## trigonal Y₇Bi₃Te₆ [#162]
r2SCAN+rVV10 results
⟨γ⟩_Wulff: 0.60 J m-2
area fraction of the dominant facet family in the Wulff shape: 70 %
flatness of the minimum-surface-energy crystal shape: 1.14
elongation of the equilibrium crystal habit: 1
Wadell sphericity of the Wulff polyhedron: 0.88
formation energy ΔE_f for a 5 nm crystallite: -1.303 eV per atom

## CrTiO4 [Cmmm]
r²SCAN results
⟨γ⟩_Wulff: 0.83 J m-2
area fraction of the dominant facet family in the Wulff shape: 58 %
flatness of the minimum-surface-energy crystal shape: 1.24
elongation of the equilibrium crystal habit: 1.55
Wadell sphericity of the Wulff polyhedron: 0.87
formation energy ΔE_f for a 5 nm crystallite: -2.632 eV per atom

## monoclinic NaBeSi₃P₅ [#15]
r2SCAN+rVV10 results
⟨γ⟩_Wulff: 0.78 J m-2
area fraction of the dominant facet family in the Wulff shape: 51 %
flatness of the minimum-surface-energy crystal shape: 2.05
elongation of the equilibrium crystal habit: 1.06
Wadell sphericity of the Wulff polyhedron: 0.82
formation energy ΔE_f for a 5 nm crystallite: -0.258 eV per atom

## cubic Ca₄Re₂₅ [#217], face: (1 0 0)
r²SCAN results
⟨γ⟩_Wulff: 2.43 J m-2
area fraction of the dominant facet family in the Wulff shape: 37 %
flatness of the minimum-surface-energy crystal shape: 1
elongation of the equilibrium crystal habit: 1
Wadell sphericity of the Wulff polyhedron: 0.96
formation energy ΔE_f for a 5 nm crystallite: 0.444 eV per atom

## tetragonal RbYTi₂O₆ [#123]
r2SCAN+rVV10 results
⟨γ⟩_Wulff: 0.71 J m-2
area fraction of the dominant facet family in the Wulff shape: 50 %
flatness of the minimum-surface-energy crystal shape: 2.11
elongation of the equilibrium crystal habit: 1
Wadell sphericity of the Wulff polyhedron: 0.84
formation energy ΔE_f for a 5 nm crystallite: -3.261 eV per atom

## tetragonal KMo₁₄Sb₄ [#123]
r²SCAN results
⟨γ⟩_Wulff: 0.68 J m-2
area fraction of the dominant facet family in the Wulff shape: 69 %
flatness of the minimum-surface-energy crystal shape: 4.55
elongation of the equilibrium crystal habit: 1
Wadell sphericity of the Wulff polyhedron: 0.64
formation energy ΔE_f for a 5 nm crystallite: 0.133 eV per atom

## trigonal Ti₄Cd₂C₃ [#164]
r²SCAN results
⟨γ⟩_Wulff: 1.36 J m-2
area fraction of the dominant facet family in the Wulff shape: 47 %
flatness of the minimum-surface-energy crystal shape: 1.75
elongation of the equilibrium crystal habit: 1
Wadell sphericity of the Wulff polyhedron: 0.82
formation energy ΔE_f for a 5 nm crystallite: -0.587 eV per atom

## orthorhombic YTiO₃
r²SCAN results
⟨γ⟩_Wulff: 1.39 J m-2
area fraction of the dominant facet family in the Wulff shape: 55 %
flatness of the minimum-surface-energy crystal shape: 1
elongation of the equilibrium crystal habit: 1.06
Wadell sphericity of the Wulff polyhedron: 0.93
formation energy ΔE_f for a 5 nm crystallite: -3.403 eV per atom

## orthorhombic LaBC₇ [#63]
r²SCAN results
⟨γ⟩_Wulff: 1.25 J m-2
area fraction of the dominant facet family in the Wulff shape: 43 %
flatness of the minimum-surface-energy crystal shape: 2.95
elongation of the equilibrium crystal habit: 1.01
Wadell sphericity of the Wulff polyhedron: 0.77
formation energy ΔE_f for a 5 nm crystallite: 0.004 eV per atom

## orthorhombic In [#63]
r2SCAN+rVV10 results
⟨γ⟩_Wulff: 0.56 J m-2
area fraction of the dominant facet family in the Wulff shape: 28 %
flatness of the minimum-surface-energy crystal shape: 1.01
elongation of the equilibrium crystal habit: 1.12
Wadell sphericity of the Wulff polyhedron: 0.95
formation energy ΔE_f for a 5 nm crystallite: 0.109 eV per atom
lab value: In (phase not stated): mean surface energy = 0.674 J/m² (high temperature, printed temperature unit doubtful)

## orthorhombic KBeB₃O₆ [#20]
r²SCAN results
⟨γ⟩_Wulff: 0.31 J m-2
area fraction of the dominant facet family in the Wulff shape: 69 %
flatness of the minimum-surface-energy crystal shape: 1.51
elongation of the equilibrium crystal habit: 1.08
formation energy ΔE_f for a 5 nm crystallite: -2.540 eV per atom

## Nd3SbTe3 [P213]
GGA-PBEsol results
⟨γ⟩_Wulff: 0.72 J m-2
flatness of the minimum-surface-energy crystal shape: 1
elongation of the equilibrium crystal habit: 1
Wadell sphericity of the Wulff polyhedron: 0.98
formation energy ΔE_f for a 5 nm crystallite: -1.245 eV per atom